DFT results

HSE06 predicts that Ge_N× in Ta3GeN in Cmcm, orthorhombic (30-atom cell) has a density of states N(E) averaged over approximately EF ± 0.4 eV of 0.336 states/eV per atom.
HSEsol predicts that Ti3MoN2(110) surface in C2/m, monoclinic (11.3 Å film) has a density of states N(E) averaged over approximately EF ± 0.2 eV of 0.448 states/eV per atom.
r2SCAN+rVV10 gives WMo2Co2 in I4mm, tetragonal a net magnetization of 0.41 Bohr magnetons per atom.
HSE06 gives V_Se× (next to 3 Cr and 1 Cu) in CuCr5Se8 in I-4m2, tetragonal (28-atom cell) a density of states N(E) averaged over approximately EF ± 0.4 eV of 0.098 states/eV per atom, a spin polarization around the Fermi energy of 99.12 %, a net spin magnetic moment per cell of 32 μB and a largest on-site spin moment of 3.503 μB.